Calculated properties

orthorhombic Sr2ZrO4 (#55), (101) face, O termination above O and Sr; r²SCAN; position of filled surface states above the valence band edge: 0.26 eV; depth of empty surface states below the conduction band minimum: 0.46 eV; mean in-plane tensile surface stress: 0.0 N/m
wakefieldite (YVO4), H_{i} defect; HSE06; donor level (0/1+) above Ev: 3.16 eV; donor level (0/1+) below Ec: 1.41 eV
Si, Pt_{Si}-Sb_{Si} associate; HSE06; pair binding energy for p-type limit, EF = Ev (positive means attraction): -0.23 eV; pair binding energy for EF = Ev + Eg/2 (positive means attraction): 0.25 eV; pair binding energy for n-type limit, EF = Ec (positive means attraction): 0.71 eV; pair binding energy for neutral pair from neutral constituents (positive means attraction): 0.82 eV
cubic BN (#216), O_{N}-S_{N} associate; r²SCAN; metastable double donor level (1+/2+) above Ev: 3.70 eV; metastable donor level (0/1+) above Ev: 3.82 eV
simmonsite Na2LiAlF6, (001) face, 2 F termination above LiAl, from the bulk band edges; r²SCAN; IP: 9.09 eV
P-Cu2MoS4, N_{S} defect, Δμ at the growth limit of lowest defect ΔHf; r²SCAN+rVV10 with HSE06 band edges; defect formation energy of the +1 charge state for EF at the valence band edge: 3.04 eV; defect formation energy of the 0 charge state for EF at the valence band edge: 2.83 eV; defect formation energy of the -1 charge state for EF at the valence band edge: 3.73 eV
rhombohedral Sr2LaMg9 (#166), (0001) face, Mg termination above Sr and, on the other side, Sr termination above 3 Mg; r²SCAN; average surface energy: 0.71 J/m²; azimuthally averaged mean surface stress (tensile > 0): 0.7 N/m
orthorhombic Cu3AsS4 (#31), (010) face, CuAsS2 termination above Cu2S2; r²SCAN; mean in-plane tensile surface stress: 1.3 N/m
cubic TaPtGa (#216), self-localized electron; r²SCAN (remark: no self-trapped carrier was found); trapping energy: 0.00 eV
monoclinic Y5Mo2O12 (#5); r²SCAN+U; closest Mo–O contact distance: 1.87 angstrom; closest Y–O contact distance: 2.22 angstrom
Ag2HgSnTe3S (Cm), Te vacancy, site 2a at 0.64 0 0.19, in the growth that favours it most; r²SCAN+rVV10 with HSE06 band edges (remark: further charges may be stable); defect formation energy of the 0 charge state for EF at the valence band edge: 1.32 eV
alpha-GeTe (#160), Mg_{Ge} defect, Δμ at the growth limit of lowest defect ΔHf; r²SCAN+rVV10 with HSE06 band edges; defect formation energy of the 0 charge state for EF at the valence band edge: 0.36 eV; defect formation energy of the -2 charge state for EF at the valence band edge: 2.39 eV
La2Ti2O7 (P21), (100) surface, ending in TiO2 over TiO, from the bulk band edges; HSE06; electron affinity (EA): 2.38 eV
orthorhombic BaZn2O3 (#71), Fe_{Zn} defect; r²SCAN with HSE06 band edges; double donor level (1+/2+) above Ev: 0.87 eV; double donor level (1+/2+) below Ec: 2.28 eV; donor level (0/1+) above Ev: 2.52 eV; donor level (0/1+) below Ec: 0.63 eV
monoclinic SrVO3 (#11), Va_{V}^× defect, V-rich limit; r²SCAN+U; E_form: 7.06 eV
tetragonal Ti2CN (#123), (110) face, Ti2CN termination above Ti2CN; r²SCAN; E_vac − EF: 3.47 eV